First-principles data

crystal	space group	functional	calculated HISS band gap [eV]	offset of the lowest direct gap above the band gap calculated with HISS [eV]
K6MgSi8	Pa-3	HISS	2.76	0.03